With ωB97M-V/SMD//B3LYP-D4, we obtain for the aqueous oxidation of the Ge-H bond of Ge(SiH3)(OH)2-H (a cluster model of SiGe) by H2O2 (3 further explicit waters, etchant at 1 mol/L, multistep oxidation) (remark: this method missed its lab check) a free energy of the pre-reaction complex with respect to the isolated reactants at 25 °C of 19.7 kJ/mol, a free energy of the adduct intermediate relative to the isolated reactants at 25 °C of 87.2 kJ/mol, a G(TS2) − G(separated reactants) at 25 °C (TS2: H–O formation, Ge–H and O–O cleavage) of 148.6 kJ/mol and a Gibbs free energy change from the separated reactants to the product complex at 25 °C of -364.3 kJ/mol.
With rev-vdW-DF2, we obtain for SiH3SiH2SiH2 on EtCp-covered Ni/Si-terminated NiSi(111) (1.9 EtCp per nm²) (slab area 1.54 × 10⁻¹⁴ cm² per cell) a q_Bader(ads) of -0.10 e, a change in work function due to adsorption of 0.21 eV and a harmonic ν_max of the adsorbate of 2149 1/cm.
Calculations on an N atom (in C2H6N; bonded to 2 C, and to 2 Ga of the surface) of the adsorbed product of the step Hf(NMe2)4 → Hf(NMe2)3* + NMe2* on clean β-Ga2O3(010) surface (0.73 nm⁻² coverage) with HSE06 ΔSCF on r2SCAN+rVV10 geometries (remark: its lab check passed, but had no case like this; the surface is metastable, as it has a lower form; the product may have lower forms) yield a N 1s core ionization energy (relative to the vacuum level of the surface with no adsorbate, calibrated using one experimental peak) of 404.93 eV.
Calculations on Zr substituting for Hf neighboring a missing O atom (ZrHf–VO) in monoclinic hafnium dioxide (charge -2, on the O site with 4 Hf at 2.14 to 2.25 Å, atom: Zr with 6 O at 2.11 to 2.30 Å, part of the defect) with r2SCAN (remark: the ground state's spin is unsure; the vacancy's electrons may be shared out unevenly) yield a ground-state Bader charge of Zr of 1.78 e.
With r2SCAN+rVV10//rev-vdW-DF2, we obtain for the reaction AlH3(N(CH3)3)* → AlH3* + N(CH3)3* on Al/Sc-terminated Al3Sc(111) precovered with 6.9 Cl per nm² (slab area 1.16 × 10⁻¹⁴ cm² per cell) (remark: the same calculation in rev-vdW-DF2 missed its lab check on clean surfaces' barriers; only an estimate, as no saddle converged) an apparent activation energy relative to the gas-phase reactant of -0.59 eV and a transition-state energy relative to that on the clean surface, both referenced to the gas phase of 0.28 eV.
With r2SCAN+rVV10, we obtain for a lone Ta adatom at a square-microfaceted A step on Pt(111) (remark: this method missed its lab check on barriers; the adatom is metastable, as it's lower once it enters or rearranges the surface; the slab's magnetism may be an artefact) an E_d on the upper terrace (hop mechanism) of 0.128 eV, a Schwoebel barrier for hopping over the step edge (descent saddle less terrace saddle) of 1.148 eV and an E_ES (exchange), descent saddle relative to terrace saddle of -0.214 eV.
Calculations on Tc substituting for Si (TcSi) in β-trisilicon tetranitride (space group P6_3/m, #176) (μ_tot(q = 0) = 1 μB, μ_tot(q = -1) = 0 μB) with r2SCAN (remark: such values missed their lab check) yield a ΔE_rel at q = 0, initial geometry q = -1 of 0.63 eV, a Huang–Rhys factor in charge state 0, starting from the geometry of charge state -1 of 12, an effective phonon energy ħΩ in charge state 0, along the 0/-1 configuration coordinate of 43 meV, a ΔE_rel at q = -1, initial geometry q = 0 of 0.64 eV, a Huang–Rhys factor in charge state -1, starting from the geometry of charge state 0 of 12 and an effective phonon energy ħΩ in charge state -1, along the 0/-1 configuration coordinate of 44 meV.
Calculations on a substrate-free layer, 0.87 nm thick, parallel to the (111) plane of TiSi2 (titanium disilicide) (space group Fddd, #70) (shortest axis a, longest axis c, slab of 14 atomic planes terminated by Si on both sides, cut 0.28 Å above the next Si plane, top face carrying an ordered O layer at 4.4 atoms nm⁻²) with r2SCAN (remark: this method missed its lab check on elements' work functions; partly reconstructed from the ideal cut) yield a WF (avg. of top and bottom faces) of 5.09 eV.
Calculations on an O atom (neighbours Ga at 1.85 Å (which has 3 O), Ga at 1.86 Å (6 O), Zn at 1.99 Å (4 O); 3.16 Å from the defect) at an O vacancy holding one H (charge -1; as H on metal; the missing O was bonded to 2 Ga and 1 Zn; nearest metals Ga at 1.5 Å, Ga at 1.5 Å, Zn at 2.0 Å, Zn at 3.8 Å and In at 3.8 Å) in a-InGaZnO4 with HSE06 on r2SCAN geometries (remark: such values missed their lab check; a learned potential made the glass; metals trap two of the electrons, and in HSE06 such forms are almost never as stable as charge +1) yield a ¹⁷O quadrupole coupling C_Q (eQV_zz/h) of 3.17 MHz and an EFG asymmetry parameter η of 0.81.
With HSE06, we obtain for S substituting for O (SO) in baddeleyite (zirconium oxide) (charge -1, spin 1/2, on the O site with 3 Zr at a mean 2.09 Å, about C1 symmetry, nucleus: S with 4 Zr at 2.39 to 3.07 Å and 2 O at 2.69 to 2.72 Å, part of the defect, 2.42 Å from the atom with the most spin) a ³³S quadrupolar coupling constant C_Q of -7.28 MHz, an EFG asymmetry parameter η of 0.16, a Voronoi spin population of the atom of 0.013 electrons, a s-projected spin magnetization within the atom's PAW sphere of -0.001 electrons, a site-projected net spin of p character (PAW sphere) of -0.005 electrons and a d-orbital spin population in the atom's PAW sphere of 0.004 electrons.
With rev-vdW-DF2, we obtain for SiH3 adsorbed on Si-terminated tetragonal WSi2(112) precovered with 7.2 Si per nm² (1.24 nm² cell) (remark: this method missed its lab check on clean surfaces; the surface itself rearranges; an adsorbed state may be short-lived) a coverage-induced change in adsorption energy from the clean surface (positive if weaker) of 0.13 eV.
Calculations on C substituting for Si neighboring F substituting for O (CSi–FO) in low quartz (silicon dioxide) (total magnetic moment 1 μB for q = 0 and 0 μB for q = -1, metastable configuration at q = -1) with r2SCAN (remark: it has rearranged away from the named sites; such energies were too low in their lab check) yield an optical ionization energy (vertical) for electron detrapping from charge -1 of 3.03 eV and a vertical emission energy for radiative hole capture at charge state -1 of 3.58 eV.
With r2SCAN+rVV10, we obtain for a Ge dangling bond (backed by two Ge and one Si) near the interface of SiO2 on relaxed Si0.25Ge0.75(001) (0.5 Å into the Si0.25Ge0.75 from interface 2, total charge 0, reaction: Ge• + NH3 → Ge-NH2 + H) (remark: one path at one site in one model; the bonds that change differ from those named; the released atom ends up bonded, not free; not checked against measurements) a back-reaction barrier, E_b,rev of 0.40 eV.
With rev-vdW-DF2, we obtain for the band of the Hf-O stretch of O bonded to Hf and three Mg (mixed with the Mg-O stretch of O bonded to Hf and three Mg; one mode per cell) at the reacting site after the step O-H* + Hf(NMe2)4 → O-Hf(NMe2)3* + HNMe2 on MgO(111) with a bridging OH density of 13.1 nm⁻² (computational cell 0.9 nm² in area) (remark: such values missed their lab check in r2SCAN+rVV10; the product may have lower forms) a harmonic wavenumber of 659 1/cm.
Calculations on an O atom (bonded to 4 In; 3.42 Å from the defect) at an O vacancy with one H 3.5 Å away (charge -1; as H on metal; the missing O was bonded to 2 In and 1 Ga; the metals nearest to the vacant site are In at 1.7 Å, In at 1.8 Å, In at 2.1 Å, In at 3.0 Å and In at 3.6 Å) in amorphous In-Ga-Zn-O (In:Ga:Zn = 4:1:1) with HSE06 on r2SCAN geometries (remark: such values missed their lab check; a learned potential made the glass; it may ionize in a larger cell; metals trap two of the electrons, and in HSE06 such forms are almost never as stable as charge +1; the sign means little, as η is near 1) yield a ¹⁷O quadrupole coupling C_Q (eQV_zz/h) of 3.11 MHz.
Calculations on an isolated slab with 6 metal-atom layers built from bulk P42/nmc ZrO2 in the (101) orientation (indexed on a 3.6 × 3.6 × 5.2 Å cell, with 2 H2O taken up on each face, doped with 1 Ge for Zr per 45 Å² cell, dopants in the outermost cation layer) with r2SCAN+rVV10 (remark: not checked against measurements; sensitive to the arrangement of H) yield a change in vacuum-level discontinuity on dopant incorporation (surface near the dopants minus remote surface) of 0.34 eV.
Calculations on interstitial oxygen near the interface between amorphous HfO2 and monolayer MoS2 (0.1 Å into the monolayer MoS2 from interface 1, bonded to 1 S at charge 0, bonded to 1 H + 1 Hf at charge -2) with TASK (remark: one site in one model; the defect moves or rebonds away from this site; the same calculation in HSE06 missed its lab check) yield a spacing of the (q/q−1) and (q+1/q) charge transition levels, U_eff = ε(q/q−1) − ε(q+1/q), at q = -1 of -0.89 eV.
Calculations on hexagonal InN (P63mc) in which Si substitutes for 2.78% of the In (dopant concentration 8.9×10²⁰ cm⁻³) (periodic neutral impurities, r2SCAN lattice of the undoped host, spin-orbit coupling neglected) with TASK on r2SCAN geometries (remark: not checked against measurements) yield a root-mean-square matrix element for electron scattering by dopants, multiplied by the cell volume, at wavevector transfer 0.55 Å⁻¹ and 1.44 eV from the band edge of 20 eV Å³.
Calculations on the acid ionization of [Hf(HPO4)(H2PO4)(OH)(H2O)3] to [Hf(HPO4)2(OH)(H2O)2]⁻ and H⁺ with loss of H2O in aqueous solution (ligand, in any protonation state: phosphate) with PBE0-D3(BJ)/SMD//B3LYP-D4 with no outer waters and a literature proton hydration energy (remark: the same calculation in ωB97M-V/SMD missed its lab check; the method's mean absolute error on like measurements is 4.1 log units) yield a −log K_a at 25 °C of 2.2.
With r2SCAN ΔSCF on r2SCAN+rVV10 geometries, we obtain for a C atom (in C6H14N; bonded to H, N and 2 C; one of 2 alike) of the adsorbed product of the step Ge-H* + SiH3(NiPr2) → Ge-NiPr2* + SiH4 on Ge(100)-(2×1), with one H on each dimer atom (coverage 0.78 per nm²) (remark: not checked against measurements; the product may have lower forms) a core-level C 1s binding-energy shift (relative to C bonded to H, N and 2 C in gaseous SiH3(NiPr2)) of -1.20 eV, an initial-state part of the C 1s shift (relative to C bonded to H, N and 2 C in gaseous SiH3(NiPr2)) of 0.26 eV and a final-state (screening) part of the C 1s shift (relative to C bonded to H, N and 2 C in gaseous SiH3(NiPr2)) of -1.46 eV.
Calculations on the reaction O-H* + O-GaMe2* → (O)2GaMe* + CH4 (later ligand exchange; following O-H* + GaMe3 → O-GaMe2* + CH4; the grafted Ga is bonded to one O and one OH of the surface) on Si(100)-2×1 surface with one OH and one H per dimer and all OH groups aligned on one side of the row (simulation box cross-sectional area: 1.18 nm2) with r2SCAN+rVV10 (remark: this method missed its lab check on barriers) yield a barrier height ΔE‡ of 1.07 eV and a reverse energy barrier from the product state before desorption of 1.39 eV.
With r2SCAN+rVV10, we obtain for an isolated slab with 8 metal-atom layers built from bulk P42/nmc Hf0.5Zr0.5O2 in the (112) orientation (hkl relative to a 3.6 Å × 3.6 Å × 5.2 Å cell, alternating Hf and Zr cation planes, each surface covered with 2 H2O per 37 Å² cell) (remark: not checked against measurements; it may have no barrier to the lower form; sensitive to the arrangement of H; only metastable) a mean metal–ligand bond distance ⟨d⟩ in metal layer 1 numbered from the termination with the higher vacuum level of 2.099 angstrom, a mean metal–ligand bond distance ⟨d⟩ in metal layer 2 numbered from the termination with the higher vacuum level of 2.121 angstrom, a mean metal–ligand bond distance ⟨d⟩ in metal layer 3 numbered from the termination with the higher vacuum level of 2.144 angstrom, a mean metal–ligand bond distance ⟨d⟩ in metal layer 4 numbered from the termination with the higher vacuum level of 2.139 angstrom, a mean metal–ligand bond distance ⟨d⟩ in metal layer 5 numbered from the termination with the higher vacuum level of 2.142 angstrom and a mean metal–ligand bond distance ⟨d⟩ in metal layer 6 numbered from the termination with the higher vacuum level of 2.160 angstrom.
With r2SCAN+rVV10, we obtain for a shorted capacitor of polar (Pca21) ZrO2 (001) between N-ended HfN(111) electrodes (8 cation planes thick, rock-salt HfN strained to fit the film, abrupt single-domain model, polarization counted from cubic fluorite, at the interface that the polarization points toward) (remark: not checked against measurements; an electrode reconstructed; the film reconstructed here) an interfacial O–Hf contact density (O in the film, Hf in the electrode) of 7.5 per nm², a min. contact length (film O to electrode Hf) of 2.08 angstrom, an average O(film)–Hf(electrode) contact distance of 2.28 angstrom, an interfacial Zr–N contact density (Zr in the film, N in the electrode) of 7.5 per nm², a min. contact length (film Zr to electrode N) of 2.13 angstrom and an average Zr(film)–N(electrode) contact distance of 2.18 angstrom.
With r2SCAN+rVV10, we obtain for the band of the Mo-C stretch of C bonded to three Mo and O (one mode per cell) at the reacting site after the step Ru(dmbd)(CO)3 → Ru(dmbd)(CO)2* + CO* (dmbd = 2,3-dimethylbutadiene) on bare (110)-oriented Mo (computational cell 1.1 nm² in area) (remark: the product may have lower forms) an average length of the bonds undergoing the stretching vibration of 2.165 angstrom, a Cartesian interatomic force constant along the bond of 7.6 eV/Å² and a weight of the assigned motion in the band of 60 %.
With r2SCAN, we obtain for an O atom (bonded to 4 In; 3.94 Å from the defect) at an O vacancy holding one H (charge +1; as H on metal; the missing O was bonded to 4 In; nearest metals In at 2.0 Å, In at 2.4 Å, In at 2.5 Å, In at 2.6 Å and In at 3.4 Å) in a-In2O3 (remark: such values missed their lab check; a learned potential made the glass) a ¹⁷O quadrupole coupling C_Q (eQV_zz/h) of -1.73 MHz and an EFG asymmetry parameter η of 0.82.
Calculations on anatase TiO2 with 1 Be for Ti and 1 W for Ti in 16 formula units (lowest arrangement found, stress-free, space group P1, the ideal anatase cell's axes a ≤ b, single domain at 0 K and fixed strain) with r2SCAN+rVV10 with PBEsol's Born charges and ε∞ (remark: this method missed its lab check; the cell is polar, so this may be a frozen ferroelectric's response) yield a dielectric constant along b between fields of ±1 MV/cm of 54.3, an induced polarization along b at 1 MV/cm (stiffer sense) of 4.66 μC/cm2, a stored energy density U under an electric field of 1 MV/cm in the less polarizable sense along b of 2.31 J/cm³, an induced polarization along b at 1 MV/cm for the field polarity with the larger response of 4.77 μC/cm2 and a stored energy density at 1 MV/cm along the b axis for the softer field polarity of 2.38 J/cm³.
Calculations on the band of the Mo-O stretch of O bonded to Mo (one mode per cell) at the reacting site after the step MoO2Cl2 → MoO2Cl* + Cl* on p(2×2)-O on Ru(0001) at a quarter monolayer in hcp hollows (computational cell 1.0 nm² in area) with r2SCAN+rVV10 (remark: the product may have lower forms) yield an average length of the bonds undergoing the stretching vibration of 1.690 angstrom and a Cartesian interatomic force constant along the bond of 46.6 eV/Å².
Calculations on Ge–Ge bond rupture on HF2⁻ attack in aqueous medium (germanium represented by the cluster Ge(GeH3)(OH)F–GeH3) (3 extra explicit H2O, [etchant] = 1 M, associative pathway) with ωB97M-V/C-PCM//B3LYP-D4 (remark: this method missed its lab check; the change with temperature is unreliable; ωB97M-V's barriers for Ge and SiGe are far above those from measured etch rates) yield a lg(k/s⁻¹) per bond from Eyring theory at 80 °C and c(etchant) = 1 mol/L of -7.7.
Calculations on the reaction Ge-Ge + H2S → Ge-SH + H-Ge of one molecule with one Ge-Ge bond in GeSe (amorphous) (local geometry of one site picked for a low-lying saddle point: 2.6 Å bond from the attacked Ge (bound to 2 Se, 1 Ge) to the leaving Ge (bound to 2 Se, 2 Ge, angles to the bond 103°, 110° and 127°)) with r2SCAN+rVV10 (remark: this method missed its lab check on reaction energies; a learned potential made the glass; other bonds change too; includes a lasting rearrangement of the glass) yield a reaction Gibbs energy at 25 °C and 1 bar partial pressure of each gas of 1.03 eV, a reaction Gibbs energy at 400 °C and 1 bar partial pressure of each gas of 1.63 eV and a reaction Gibbs energy at 900 °C and 1 bar partial pressure of each gas of 2.38 eV.
With PBEsol on rescaled r2SCAN geometries, we obtain for a substrate-free layer, 1.17 nm thick, parallel to the (111) plane of HfN (hafnium mononitride) (space group Fm-3m, #225) (9 atomic layers, symmetric Hf termination) (remark: functionals differ widely on its moments; another spin state competes) a maximum atomic magnetic moment of 0.00 μ_B.
Calculations on reacted HF (split into F (on Zn) and H (on O)) on clean (10-10) surface of wurtzite ZnO (0.75 nm⁻² coverage) with r2SCAN on r2SCAN+rVV10 geometries (remark: other products may be lower) yield a vacuum level with the adsorbate relative to that of the adsorbate-free surface of 0.05 eV.
With a mean-field microkinetic model on RPBE//rev-vdW-DF2 (worse than guessing on published processes), we obtain for thermal ALD of ZrAl3 on Al-terminated D023-ZrAl3(110) from Zr(N(CH3)2)3Cp, then Al(CH3)3 (doses: 10 Pa for 2 s then 100 Pa for 10 s, with 5 s purges) (remark: this model missed its lab check; the model has no sink for the precursor's carbon, so any that stays limits growth; no growth of ZrAl3; that may be false, as this functional puts deposition too far uphill) a net areal density of Al atoms added per cycle at 100 °C of 0.00 atoms/nm² and a net areal density of Zr atoms added per cycle at 100 °C of 0.00 atoms/nm².